PuBr3-type DyCl$_3$ | r2SCAN+rVV10 | compression modulus: 32 GPa